amorphous HfO₂ with a surface F density of 6.7 nm⁻², reaction Hf(NMe2)4 → Hf(NMe2)3* + NMe2* (Hf(NMe2)4 = tetrakis(dimethylamido)hafnium), 1.19 nm² surface unit cell by ωB97M-V//r2SCAN+rVV10 (remark: not checked against measurements; one patch of a glass that a learned potential made; the slab has a lower form) -> ΔE_rxn (separated reactants → adsorbed products) -3.11 eV